DFT results

The band of the bend of CH bonded to two C and Ru (the 3rd highest in wavenumber of 3 such; 5 modes per cell) at the reacting site before the step O-H* + O-Ru(EtCp)* → (O)2Ru* + EtCpH (earlier: Ru(EtCp)(dmpd) binds at O-H and loses dmpd as Hdmpd; dmpd = 2,4-dimethylpentadienyl) on a-SiO$_{2}$ terminated by OH at an areal density of 4.1 nm⁻² (A$_{cell}$ = 1.5 nm²) was studied in GGA-PBEsol (remark: not checked against measurements; one small patch, and a learned potential made the glass; rough, from few k-points), where its per-cell infrared absorption intensity summed over x and y in the surface plane equals 30 km/mol.
The band of the C-C stretch of CH2 bonded to C and Si (mixed with the rock of CH3 bonded to C; C-C stretch of CH3 bonded to C; one mode per cell) at the reacting site after the step Si-H* + Si(nPr)(OMe)3 → Si-Si(nPr)(OMe)2* + MeOH on 2×1-reconstructed (100) face of silicon with one hydrogen atom chemisorbed on every dimer atom (A$_{cell}$ = 1.2 nm²) was studied in GGA-PBEsol (remark: not checked against measurements; the product may have lower forms; rough, from few k-points), where its per-cell infrared absorption intensity summed over x and y in the surface plane equals 1.5 km/mol.